Crystal; Symmetry; Case; Theory; Remark; Result
Sn3SiO8; Pmmm; on the lattice of Sn3GeO8; BLYP; -; calculated E_g^dir 0.570 eV
ordered Si0.5Ge0.5; R-3m; -; DFT (PBE); -; frequency of the lowest Γ-point optical mode (negative values denote imaginary frequencies) 84.23 cm-1
ZrMoS4; P2/m; pressure: 8 GPa; rev-vdW-DF2; -; "longest Mo–X distance (X = first-shell neighbor) 2.423 angstrom; ΔV/V -11.51 %"
VWGe2Si2; P4/mmm; under biaxial strain of +1% in the (001) plane; SevenNet-0 (machine-learned potential); -; "strain energy 2.189 meV per atom; average in-plane stress (tensile positive) 2.450 GPa"
MnP-type FeP; Pnma; +3% [100]/[001] shear strain; DFT (PBEsol); -; calculated E_gap 0.00 eV
PtPb3P2; P1; -; LAK; -; mean density of states in a window of roughly ±0.4 eV centred on E_F 0.301 states/eV per atom
La3FeAl2O9; P-3m1; +1.8% shear strain between [1-100] and [11-20]; DFT (PBE); doubtful; "mean density of states in a window of roughly ±0.4 eV centred on E_F 0.363 states/eV per atom; spin polarization around the Fermi energy -31.62 %"
PtPdNi2; R3m; same cell size and shape as FePdNi2; r2SCAN meta-GGA; -; "mean density of states in a window of roughly ±0.2 eV centred on E_F 0.883 states/eV per atom; average electron speed at the Fermi level 3.973 10⁵ m/s; spin polarization around the Fermi energy -57.93 %; largest on-site spin moment 0.855 Bohr magnetons"
ordered MgI0.5Br1.5; -; two-dimensional crystal; DFT (PBEsol); -; electron band mass 0.32 mₑ
ordered W0.75Mo0.25S2; P-6m2; -; r²SCAN+rVV10; -; atomic volume 18.1 Å³/atom
InAl2PAs2; Imm2; same cell size and shape as GaAl2PAs2; HSE06@PBE; -; calculated E_gap 2.11 eV
AlBN2; P3m1; -; DFT (PBE); -; atomic volume 8.4 Å³/atom